GeSi3C4 in I-42m, (112) surface by r2SCAN meta-GGA (remark: may be polar) → specific surface energy 3.36 J m-2
TiV$_2$Cl$_6$ (titanium vanadium chloride) in P$\bar{3}$1m by r²SCAN+U+rVV10 (remark: the magnetic order is undecided) → largest site-resolved magnetic moment 2.49 Bohr magnetons, volume magnetization μ$_{0M}$ 0.23 T, energy gain of the FM state over the most stable alternative spin configuration -36 meV per magnetic atom
AlSeBr in R3m by r2SCAN meta-GGA → smallest direct gap of the r2SCAN band structure underlying the model 3.39 eV
Sb$_4$O$_4$BrF$_3$ in Pm by Meep, on r²SCAN+rVV10 with the gap of HSE06 → ER of the wire-grid polarizer (WGP) at 193 nm 53.4 dB, transmittance of the wire-grid polariser at a wavelength of 193 nm 27 %
PbGa2O5 in C2/c, wavelength: 355, thickness: 2000, diameter: 80, bias: 5, gap: HSE06, bands: semilocal by AMSET (on r²SCAN's bands) → electron drift mobility in the photodiode 292.4 cm2/V·s, hole drift mobility in the photodiode 2.9 cm2/V·s
ordered GaSb$_{0.8}$P$_{0.2}$ in I$\bar{4}$ by r2SCAN meta-GGA → atomic volume 26.8 A^3/atom
ScMn$_4$Co$_8$Ga$_3$ intermetallic in Pm$\bar{3}$m, (310) surface plane by r2SCAN meta-GGA → specific surface energy 1.96 J m-2
ScNbB$_4$ (scandium niobium boride) in P6/mmm by r2SCAN meta-GGA → E$_f$ -0.95 eV atom⁻¹
B$_2$PS in P$\bar{3}$m1 by r2SCAN meta-GGA → bulk elastic modulus 56 GPa
Ti2B2C in P63/mmc by r2SCAN meta-GGA → modulus of rigidity (G) 234 GPa, Young's modulus E 537 GPa
MoTc$_2$Si (molybdenum technetium silicide) in P4/mmm, (001) surface plane by DFT (PBEsol) → electron work function 4.77 eV
WSiO$_4$ in I4$_1$/amd by r²SCAN+U → atomic volume 10.6 A^3/atom